A surface Mo atom (bonded to 10 Mo, and to Cl and In of the adsorbate; 0.1 Å above the adsorbate-free surface's top heavy atom) beside reacted InCl3 (split into In (on Mo) and 3 × Cl (on Mo)) on bare Mo(110) (coverage 0.89 per nm²) was studied in r2SCAN ΔSCF on r2SCAN+rVV10 geometries (remark: its lab check passed, but had no case like this; other products may be lower), where its Mo 3d5/2 core-electron binding energy (CEBE) from EF on a scale anchored to one measured line equals 227.78 eV, its Mo 3d5/2 binding energy shift relative to the substrate peak equals -0.12 eV, its initial-state contribution to the Mo 3d5/2 core-level shift relative to the substrate peak equals 0.01 eV and its final-state component of the Mo 3d5/2 CLS (referenced to the substrate line) equals -0.13 eV.